crystal  symmetry  system  functional  density of states within about 0.2 eV of the Fermi level [states/eV per atom]
Mg3PdAl3Ge2  P-62m  (10-10) surface, 5.8 Å film  r2SCAN+rVV10  0.324